Calculated properties

r2SCAN predicts that Zr6Rh5Au in Immm has an electron occupation of the 4d subshell per zirconium atom of 2.9, a centroid of the occupied Zr 4d PDOS (EF = 0) of -2.86 eV, an electron occupation of the 4d subshell per rhodium atom of 8.3, a centroid of the occupied Rh 4d PDOS (EF = 0) of -3.20 eV, an electron occupation of the 5d subshell per gold atom of 9.5 and a centroid of the occupied Au 5d PDOS (EF = 0) of -5.85 eV. r2SCAN predicts that CaNiRhAs2 in P4/nmm has a 450 nm reflectance of 41 %, a 550 nm reflectance of 53 %, a 633 nm reflectance of 53 % and a 650 nm reflectance of 52 %. r2SCAN+U gives BaSrInWO6 in C2/c a net spin moment of 0.00 Bohr magnetons per atom. r2SCAN predicts that Co2RhPt in P4/mmm has a volume per atom of 13.1 Å³/atom. r2SCAN+rVV10 shifted to the HSE06 gap predicts that RbKP3 in Fmmm has a calculated E_onset − Eg of 0.37 eV, an energy at which direct absorption first reaches 10 per micrometre of 2.10 eV, an absorption coefficient at 589 nm from direct transitions of 10 per μm and an ideal solar cell efficiency for a 0.5 μm thick absorber with direct absorption only of 22.0 %. r2SCAN predicts that La3Mg3Pd2Pt in P-62m has an unscreened free-carrier plasma energy ħω_p of 3.19 eV, a smallest principal value of unscreened ħω_p of 2.80 eV, a first (lowest) plasmon energy of 10.65 eV, a Q_LSP (−ε′/ε″) at 633 nm of 0.66, an absorptance averaged over the solar spectrum in the opaque limit of 39 % and a daylight transmission at 10 nm thickness of 37 %. r2SCAN+rVV10 gives C13H20N2O in P-1 a formation enthalpy of -0.17 eV atom⁻¹. r2SCAN+rVV10 predicts that BaAgBiS3 in P2_1/m has a formation enthalpy of -1.06 eV atom⁻¹. r2SCAN+U predicts that Li4CoMnO6 in C2 has a nearest-neighbour Co–O distance of 1.85 Å, a nearest-neighbour Mn–O distance of 1.88 Å and a nearest-neighbour Li–O distance of 2.00 Å. r2SCAN predicts that Ti2PdIn in P4/mmm has a colour parameter L* of 76, an a* coordinate in CIELAB color space of 0.00, a colour coordinate b* of 1 and a chroma C* of 1. r2SCAN gives LaMg8Cu4 in I4/mmm an elastic tensor component C11 of 117 GPa, an elastic tensor component C12 of 25.4 GPa, an elastic tensor component C13 of 30.8 GPa, an elastic tensor component C33 of 110 GPa, an elastic tensor component C44 of 15.4 GPa and an elastic tensor component C66 of 15.2 GPa. r2SCAN predicts that half-Heusler MnIrSb in F-43m has a formation enthalpy of -0.39 eV atom⁻¹. r2SCAN gives VGa2Al8 in C2/m a Vzz(V) of 2.32 ×10²¹ V/m², a quadrupole asymmetry parameter for vanadium of 0.47, a size of the V NMR quadrupolar coupling CQ of 2.92 MHz, a highest-frequency V NQR line of 0.612 MHz, a Vzz(Ga) of 1.20 ×10²¹ V/m² and a quadrupole asymmetry parameter for gallium of 0.85. r2SCAN predicts that Ni3InAs in Pmmn has a size of the As NMR quadrupolar coupling CQ of 68.9 MHz and a highest-frequency As NQR line of 36.5 MHz. r2SCAN+U predicts that KFeBP2O8(OH) in P2_1/c has an electron occupation of the 2p subshell per boron atom of 1.1, a centroid of the occupied B 2p PDOS (E_VBM = 0) of -6.58 eV, an electron occupation of the 3p subshell per phosphorus atom of 1.1, a centroid of the occupied P 3p PDOS (E_VBM = 0) of -5.23 eV, an electron occupation of the 2p subshell per oxygen atom of 5.0 and a centroid of the occupied O 2p PDOS (E_VBM = 0) of -2.99 eV. r2SCAN gives Gd2(C2O4)(HPO3)2·4H2O in P-1 a ⟨V_Bader⟩(Gd) of 14.0 Å³, a ⟨V_Bader⟩(H) of 3.5 Å³, a ⟨V_Bader⟩(C) of 4.8 Å³, a ⟨V_Bader⟩(P) of 3.7 Å³ and a ⟨V_Bader⟩(O) of 16.7 Å³. r2SCAN gives Ba4LaSn3O12 in Im-3m a N(EF) of 0.46 per eV per atom. r2SCAN gives InHfS2 in R-3m a N(EF) of 0.40 per eV per atom. r2SCAN+rVV10 predicts that C14H8S4 in Cc has a compression modulus of 12 GPa. HSE06 predicts that Cs4CaU3O12 in Im-3m has a calculated SOC-corrected band gap of 2.92 eV. r2SCAN gives Ca2Ir2InGa3 in Cm a rigidity modulus of 28.7 GPa, a Young's modulus of 75.4 GPa, a Poisson ratio (ν) of 0.31, a mass per unit volume of 8.17 g cm⁻³, a bulk modulus (K) of 63.8 GPa and a universal elastic anisotropy index of 2.7. r2SCAN predicts that Nb2FeB2 in P4/mbm has a formation enthalpy of -0.66 eV atom⁻¹. r2SCAN predicts that Sr2AuZn2 in Amm2 has a DOS at the Fermi level (SOC included) of 0.67 per eV per atom. r2SCAN predicts that Pt9AuSn2 in P4/mmm has a Pt 5d partial density of states at the Fermi level per eV per Pt atom of 0.90, an Au 5d partial density of states at the Fermi level per eV per Au atom of 0.34, a Sn 5s partial density of states at the Fermi level per eV per Sn atom of 0.16 and a Sn 5p partial density of states at the Fermi level per eV per Sn atom of 0.14. r2SCAN gives Li3CuNp2Se6 in C2/m a net spin moment of 0.00 Bohr magnetons per atom. r2SCAN+rVV10 predicts that Cs3Ce2AgSe6 in C2/m has a centroid of the occupied Ce 4f PDOS (E_VBM = 0) of -0.82 eV, an electron occupation of the 4p subshell per selenium atom of 4.7 and a centroid of the occupied Se 4p PDOS (E_VBM = 0) of -1.58 eV. r2SCAN gives RbNi(CN)2Br in I4/mmm an E_hull of 178 meV/atom, an E_coh of 4.90 eV atom⁻¹ and a mass per unit volume of 3.19 g cm⁻³. r2SCAN gives YZrNi4 in F-43m an imaginary part of the interband dielectric function at 3 eV of 17 and an imaginary part of the interband dielectric function at 5 eV of 7.3. r2SCAN predicts that YCo4B in P6/mmm has an Y 4d partial density of states at the Fermi level per eV per Y atom of 0.30, a Co 3d partial density of states at the Fermi level per eV per Co atom of 0.62 and a B 2p partial density of states at the Fermi level per eV per B atom of 0.25. r2SCAN+rVV10 gives CsRbGeS3 in C2/m a formation enthalpy of -1.15 eV atom⁻¹. r2SCAN predicts that Li2Tl2NpS4 in C2/m has a nearest-neighbour Li–S distance of 2.41 Å, a nearest-neighbour Np–S distance of 2.71 Å and a nearest-neighbour Tl–S distance of 3.27 Å. r2SCAN predicts that Hf6Rh7Al16 in Fm-3m has a N(EF) of 0.55 per eV per atom.